PBE+D4 run on In3P2Sb (space group P3m1), As substituting for P (site 1 of 2), 1 in 8 (remark: doubtful: it includes the strain energy of another functional's geometry) finished: substitution energy = -0.02 eV
DFT (PBE) run on zinc-blende InSb (space group F-43m), (110) surface, 14.1 Å film finished: mean distance to the nearest neighbour = 2.859 Å, distance between the film's outermost nuclei = 12.33 Å, shortest distance between two atoms = 2.844 Å
DFT (LDA) run on HgZnF4, slab cut parallel to the (100) plane, approximately 10 Å in thickness, {110}-oriented in the parent tetragonal frame, chlorine in place of the outermost fluorine finished: mean distance to the nearest neighbour = 2.096 Å, height between the outermost atoms = 10.45 Å, distance from a replaced site to the nearest atom of the rest of the film = 2.286 Å
DFT (LDA) run on r-boron nitride, 2D sheet, 3L finished: hole mass (harmonic mean over directions) = 1.095 m_e
DFT (LDA) run on Co2ZnGe (space group Fm-3m), (110) surface, 6.0 Å film finished: work function = 5.01 eV
optB88-vdW run on (110) Pb2SSe surface (space group P4/mmm), 12.0 Å thick film finished: ionization potential = 4.60 eV
DFT (PBE) run on GaPb2Sn2 (space group P2/c) (remark: doubtful: it includes the strain energy of another functional's geometry) finished: formation energy = 0.06 eV/atom
DFT (r2SCAN) run on LiPdAl2 (space group Fm-3m), Ag-for-Li substitution, 1/8 substitution finished: density of states within about 0.4 eV of the Fermi level = 0.204 states/eV per atom
DFT (r2SCAN) run on W2MoSi6 (space group Fmmm), Nb substituting for W, 1 in 6 finished: substitution energy = -0.31 eV
PBE+D3(BJ) run on HfSeTe (space group P3m1) finished: volume = 26.5 Å³/atom
WC run on (010) LiAg2Br3 surface (space group Cmmm), 8.4 Å thick film finished: surface energy = 0.20 J/m2
PBE+D3 run on Al3As2P (space group Cmc2_1) (remark: doubtful) finished: electron effective mass = 0.32 m_e
DFT (PBEsol) run on ScTaB4 (space group Pmmm) finished: density of states within about 0.4 eV of the Fermi level = 0.111 states/eV per atom
DFT (LDA) run on copper(II) selenide (space group P4/nmm) finished: density of states within about 0.2 eV of the Fermi level = 0.670 states/eV per atom
DFT (PBEsol) run on TaW, slab cut parallel to the (100) plane, ~10 Å thick finished: work function = 4.11 eV
DFT (LDA) run on Al2NP (space group P3m1), (11-20) surface, 5.2 Å film finished: surface energy = 0.91 J/m2